DFT results

Cr1 N4 V2 W1 (P-6m2) (+3% uniaxial strain along [0001], other dimensions held) was studied in r2SCAN, where its mean distance to the nearest neighbour equals 2.100 Å, its shortest distance from V to its first shell of neighbours equals 2.071 Å and its longest distance from V to its first shell of neighbours equals 2.139 Å.
Ru1 Si1 Zr1 (P-62m) (+2.4% shear strain between [1-100] and [0001]) was studied in r2SCAN, where its mean distance to the nearest neighbour equals 2.565 Å, its shortest distance from Zr to its first shell of neighbours equals 2.701 Å and its longest distance from Zr to its first shell of neighbours equals 3.080 Å.
Within r2SCAN, BaSb4O6 (P4/mmm) (on the lattice of BaV4O6) is found to have a mean distance to the nearest neighbour of 2.002 Å and a mean distance from the Sb site to its first shell of neighbours of 2.033 Å.
Nb4Mo2Co7 (R3m) (+3.6% biaxial strain in the (0001) plane, other dimensions held) was studied in PBEsol, where its mean distance to the nearest neighbour equals 2.506 Å, its shortest distance from Nb to its first shell of neighbours equals 2.567 Å and its longest distance from Nb to its first shell of neighbours equals 3.128 Å.
Ga2B6N5P3 (P3m1) (on the lattice of Al2B6N5P3) was studied in r2SCAN, where its mean distance to the nearest neighbour equals 1.706 Å and its mean distance from the Ga site to its first shell of neighbours equals 1.874 Å.
Within PBEsol, Co1 Ir5 (C2/m) (spins 120° spiral) is found to have a mean distance to the nearest neighbour of 2.635 Å.
Within r2SCAN, As2 Co1 W1 (P63/mmc) (on the lattice of CoWP2) is found to have a mean distance to the nearest neighbour of 2.304 Å and a mean distance from the As site to its 6 nearest neighbours of 2.361 Å.
Ba1 Bi1 Cu1 S3 (Cmcm) (on the lattice of BaYCuS3) was studied in r2SCAN, where its mean distance to the nearest neighbour equals 2.557 Å and its mean distance from the Bi site to its 6 nearest neighbours equals 2.781 Å.
Fe4 V3 (I4/mmm) (+2% biaxial strain in the (001) plane, other dimensions held) was studied in PBEsol (remark: doubtful), where its mean distance to the nearest neighbour equals 2.479 Å, its shortest distance from Fe to its first shell of neighbours equals 2.474 Å and its longest distance from Fe to its first shell of neighbours equals 2.935 Å.
Within HSE06, Cs2 Hg1 Rb2 Sb2 (R-3m) (+2% biaxial strain in the (0001) plane, other dimensions held) is found to have a mean distance to the nearest neighbour of 3.378 Å, a shortest distance from Sb to its first shell of neighbours of 2.676 Å and a longest distance from Sb to its first shell of neighbours of 2.676 Å.
Within PBEsol, Ca1 Fe7 O12 (Im-3) (on the lattice of CaZn7O12) is found to have a mean distance to the nearest neighbour of 1.961 Å and a mean distance from the Fe site to its first shell of neighbours of 1.964 Å.
Hf1 O5 W1 (C2/m) (+1% uniaxial strain along [001], other dimensions held) was studied in r2SCAN, where its mean distance to the nearest neighbour equals 1.890 Å, its shortest distance from O to its first shell of neighbours equals 1.846 Å and its longest distance from O to its first shell of neighbours equals 2.273 Å.
AgAu4AlSn2 (Pmm2) (on the lattice of AgAu4InSn2) was studied in PBEsol, where its mean distance to the nearest neighbour equals 2.806 Å and its mean distance from the Al site to its 12 nearest neighbours equals 3.026 Å.
Co1 Pd1 Pt2 (P4/mmm) (spins up-up-down-down) was studied in PBEsol, where its mean distance to the nearest neighbour equals 2.622 Å.
Within r2SCAN, Ni3 Si4 (C2/m) (+2.4% biaxial strain in the (010) plane, other dimensions held) is found to have a mean distance to the nearest neighbour of 2.341 Å, a shortest distance from Ni to its first shell of neighbours of 2.317 Å and a longest distance from Ni to its first shell of neighbours of 2.539 Å.
Within r2SCAN, Al2 Ba1 O8 V2 (P-3) (on the lattice of BaAl2Zr2O8) is found to have a mean distance to the nearest neighbour of 1.861 Å and a mean distance from the V site to its 4 nearest neighbours of 1.805 Å.